According to ωB97M-V/C-PCM//B3LYP-D4, Zr–N bond breaking by HF2⁻(aq) in the ZrF3-NH2 cluster model of an oxidized Zr nitride surface (with 3 extra explicit water molecules and 1 M etchant, route where the new group first attaches to the metal) (remark: this method missed its lab check; includes the metal's uptake of water; the metal may hold too few waters) has a Gibbs free energy of the reactant complex relative to the separated reactants at 25 °C of -175.4 kJ mol⁻¹, an activation free energy ΔG‡ from the isolated reactants to TS1 at 25 °C (H transfer with formation of the Zr-F bond) of -149.3 kJ mol⁻¹, a G_rel of the 1st intermediate (intact bond, new metal-bound group other than H2O, T = 25 °C, referenced to separated reactants) of -203.6 kJ mol⁻¹, a G(TS2) − ΣG(isolated reactants) for the Zr–F bond-forming step at 25 °C of -176.1 kJ mol⁻¹, a G(INT2) − G(separated reactants) at 25 °C (bond intact, new non-aqua ligand on the metal) of -240.8 kJ mol⁻¹ and a G(TS3, Zr-N breaking) − ΣG(isolated reactants) at 25 °C of -203.5 kJ mol⁻¹. At the LC-ωPBE-D3(BJ)/SMD//B3LYP-D4 level, the aqueous cleavage of the In-O bond of InCl2(H2O)-OIn(OH)2(H2O) (a cluster model of In2O3) by acid hydrolysis with H3O⁺ (3 further explicit waters, etchant at 1 mol/L, hydrolysis) (remark: this method missed its lab check; includes the metal's uptake of water; the metal may hold too few waters; forms with a further bridge, which can be much lower, were left out) shows a Gibbs free energy of the reactant complex relative to the separated reactants at 25 °C of -67.4 kJ mol⁻¹, a ΔG(separated reactants → TS) at 25 °C for In–O rupture of -30.4 kJ mol⁻¹ and a Gibbs free energy of the product complex relative to the separated reactants at 25 °C of -36.0 kJ mol⁻¹. According to r²SCAN-D4/SMD//B3LYP-D4, oxidation of the Ge-H bond of GeH2(SiH3)-H (SiGe cluster model) by peracetic acid(aq) with HF(aq) (3 extra explicit H2O, preassociated etchant at 1 mol/L, concerted oxidation) (remark: this method missed its lab check) has a Gibbs free energy of the reactant complex relative to the separated reactants at 25 °C of 26.8 kJ mol⁻¹, a free-energy barrier from the separated reactants for formation of the Ge–O and H–O bonds with cleavage of the Ge–H and O–O bonds at 25 °C of 68.5 kJ mol⁻¹ and a Gibbs free energy of the product complex relative to the separated reactants at 25 °C of -331.5 kJ mol⁻¹. According to LC-ωPBE-D3(BJ)/SMD//B3LYP-D4, the aqueous cleavage of the Si-N bond of SiF3-N(CH3)SiH3 (a cluster model of SiCN) by acid hydrolysis with H3O⁺ (3 further explicit waters, etchant at 1 mol/L, associative path) (remark: this method missed its lab check) has a Gibbs free energy of the reactant complex relative to the separated reactants at 25 °C of 34.4 kJ mol⁻¹, a G(first intermediate, adduct) − G(separated reactants) at 25 °C of 56.7 kJ mol⁻¹, a Gibbs energy ΔG of transition state 2 (transfer of hydrogen) relative to the infinitely separated reactants at 25 °C of 59.6 kJ mol⁻¹, a relative Gibbs energy of the adduct INT2 (25 °C, separated reactants as zero) of 17.7 kJ mol⁻¹, an Int3 adduct free energy vs. free reactants (25 °C) of -3.5 kJ mol⁻¹ and a Gibbs free energy of the product complex relative to the separated reactants at 25 °C of -42.4 kJ mol⁻¹. According to r²SCAN-D4/SMD//B3LYP-D4, the reaction of ClO⁻ with SiF2-Si in aqueous solution (Si-Si bond oxidation, (100)-like edge of a Si10 cage cluster capped with H) (extra explicit H2O: 3, etchant: 1 mol/L, mechanism: one-step oxidation) (remark: this method missed its lab check) has a Gibbs free energy of the reactant complex relative to the separated reactants at 25 °C of 34.8 kJ mol⁻¹ and a Gibbs free energy of the product complex relative to the separated reactants at 25 °C of -459.1 kJ mol⁻¹. At the ωB97M-V/C-PCM//B3LYP-D4 level, the aqueous Ge–Si oxidation reaction between H2O2 and the Ge(SiH3)(OH)F–SiH3 molecular cluster model of SiGe (3 more waters included explicitly, 1 mol dm⁻³ etchant, oxidation proceeds stepwise) (remark: this method missed its lab check) shows a Gibbs free energy of the reactant complex relative to the separated reactants at 25 °C of 20.7 kJ mol⁻¹, a G(INT1) − G(separated reactants) at 25 °C with the bond intact of 72.4 kJ mol⁻¹, a Gibbs free energy of the second intermediate (bond cleaved, nothing in its place) relative to the separated reactants at 25 °C of 16.3 kJ mol⁻¹, a Gibbs energy of the third transition state relative to the separated reactants (Ge-O forms, O-O breaks and 3 H transfers, 25 °C) of 62.3 kJ/mol and a Gibbs free energy of the product complex relative to the separated reactants at 25 °C of -436.8 kJ mol⁻¹. According to r²SCAN-D4/SMD//B3LYP-D4, Si(CH2Cl)(CH3)2-OSiH3 (a model compound for silanized oxides or low-k films) undergoing Si–O cleavage by HF2⁻ in aqueous medium (explicit solvation by 3 further H2O, 1 mol dm⁻³ etchant, by an associative mechanism) (remark: this method missed its lab check) has a Gibbs free energy of the reactant complex relative to the separated reactants at 25 °C of 28.2 kJ mol⁻¹, a relative Gibbs free energy of TS1 (Si-F bond forming and 2 H transfers, 25 °C, separated reactants set to zero) of 72.5 kJ mol⁻¹, a free energy of the adduct intermediate relative to the isolated reactants at 25 °C of 69.0 kJ mol⁻¹ and a Gibbs free energy of the product complex relative to the separated reactants at 25 °C of 27.6 kJ mol⁻¹. At the ωB97M-V/SMD//B3LYP-D4 level, Si-Cl bond cleavage in Si(SiH3)3-Cl (cluster model of halogen-etched Si) by aqueous HF2⁻ (explicit solvation by 2 further H2O, 1 mol dm⁻³ etchant, by an associative mechanism) (remark: this method missed its lab check) shows a Gibbs free energy of the reactant complex relative to the separated reactants at 25 °C of 15.5 kJ mol⁻¹, a free energy of the adduct intermediate relative to the isolated reactants at 25 °C of -12.1 kJ mol⁻¹ and a Gibbs free energy of the product complex relative to the separated reactants at 25 °C of -24.3 kJ mol⁻¹. According to PBE0-D3(BJ)/SMD//B3LYP-D4, Si–N bond scission by NH4⁺/HF2⁻ in water for the Si(OH)2F-NHSiH3 cluster model of silicon nitride (3 additional explicit water molecules, 1 M preassociated etchant, associative pathway) (remark: this method missed its lab check) has a Gibbs free energy of the reactant complex relative to the separated reactants at 25 °C of 9.5 kJ mol⁻¹, a Gibbs free energy change at 25 °C from the separated reactants to transition state 1 (Si-F bond-forming step) of 44.0 kJ mol⁻¹, a G(first intermediate, adduct) − G(separated reactants) at 25 °C of 13.4 kJ mol⁻¹, a Gibbs energy ΔG of transition state 2 (transfer of hydrogen) relative to the infinitely separated reactants at 25 °C of 20.4 kJ mol⁻¹, a relative Gibbs energy of the adduct INT2 (25 °C, separated reactants as zero) of -3.2 kJ mol⁻¹ and a G(TS3, Si-N breaking) − ΣG(isolated reactants) at 25 °C of 4.8 kJ mol⁻¹. At the ωB97M-V/C-PCM//B3LYP-D4 level, the aqueous oxidation of the Si-Si bond of SiH(NH2)2-SiH3 (a cluster model of silicon-rich nitride) by peracetic acid (3 more waters included explicitly, 1 mol dm⁻³ etchant, oxidation proceeds stepwise) (remark: this method missed its lab check) shows a Gibbs free energy of the reactant complex relative to the separated reactants at 25 °C of 28.4 kJ mol⁻¹, a Gibbs free energy change at 25 °C from the separated reactants to transition state 1 (Si-O bond-forming step) of 42.0 kJ mol⁻¹, a free energy of the adduct intermediate relative to the isolated reactants at 25 °C of -10.8 kJ mol⁻¹, a G(TS2) − G(separated reactants), 2 Si–O bonds form, Si–Si breaks, O–O breaks, 25 °C of 20.6 kJ mol⁻¹ and a Gibbs free energy of the product complex relative to the separated reactants at 25 °C of -583.0 kJ mol⁻¹. According to PBE0-D3(BJ)/SMD//B3LYP-D4, the aqueous oxidation of the Si-Si bond of SiH3-SiH3 (a cluster model of silicon) by Br2 (3 further explicit waters, etchant at 1 mol/L, one-step oxidation) (remark: this method missed its lab check) has a Gibbs free energy of the reactant complex relative to the separated reactants at 25 °C of 31.6 kJ mol⁻¹, a Gibbs energy of the transition state relative to the separated reactants (Si-O forms, Si-Br forms, Si-Si breaks and Br-Br breaks, 25 °C) of 62.9 kJ/mol and a Gibbs free energy of the product complex relative to the separated reactants at 25 °C of -272.0 kJ mol⁻¹. According to ωB97M-V/SMD//B3LYP-D4, the aqueous cleavage of the Sn-O bond of Sn(OH)3-OGa(OH)2(H2O) (a cluster model of an oxide of In, Ga, Zn or Sn, such as IGZO or ITO) by H3PO4 (with 3 extra explicit water molecules and 1 M etchant, route where the new group first attaches to the metal) (remark: this method missed its lab check; includes the metal's uptake of water; the metal may hold too few waters; forms with a further bridge, which can be much lower, were left out) has a Gibbs free energy of the reactant complex relative to the separated reactants at 25 °C of -76.1 kJ mol⁻¹, a Gibbs free energy change at 25 °C from the separated reactants to transition state 1 (Sn-O bond-forming step) of -56.0 kJ mol⁻¹, a free energy at 25 °C of the intermediate with the bond unbroken and a new non-aqua ligand on the metal centre, relative to the isolated reactants of -111.3 kJ mol⁻¹, a Gibbs free energy of TS2 (Sn–O bond cleavage with 2 H transfers) relative to the separated reactants at 25 °C of -43.1 kJ mol⁻¹ and a Gibbs free energy of the product complex relative to the separated reactants at 25 °C of -79.4 kJ mol⁻¹.